DFT results

Compound  System  Theory  Length of the new Ge-Si bond in the product [Å]  Length of the new Ge-H bond in the product [Å]
H-covered Si(001)-2×1 with rebonded SB steps  reaction Ge2H6(g) + H* → GeH3* + GeH4(g) (exchange with a surface group; the molecule's Ge atom gives one of its own H atoms to the leaving group, and takes the surface's) at a surface Si atom that is rebonded to a step, 4.73 nm² cell  r2SCAN+rVV10  2.37  1.53